DFT results

1. 3R-LaCuO2: DFT-r2SCAN B0 108 GPa; vs experiment: bulk modulus = 154 GPa (delafossite, powder, 298 K, 3rd-order Birch-Murnaghan fit, high-pressure XRD)
2. Sr5Hf2Ta11Fe8Ru4Sb13S5 in P-4m2, #115: DFT-r2SCAN B0 122 GPa